First-principles data

1. atomic O on acac-precovered Ir(211) (1.6 acac/nm²), 1.82 nm² cell, acac: acetylacetonate: r²SCAN+rVV10//rev-vdW-DF2 (remark: the same calculation in rev-vdW-DF2 missed its lab check on clean surfaces; the layer has a lower arrangement that the search missed; the search may have missed a lower arrangement of the layer; the clean surface's cell may differ in width) change in adsorption energy from the clean surface (positive if weaker) 0.08 eV